Computed values

Hg2ZnTe3 in Imm2, -1.5% uniaxial strain along [100] by DFT (PBE) → maximum first-shell bond length around tellurium 2.874 angstrom, mean transverse strain ε_trans 0.454 %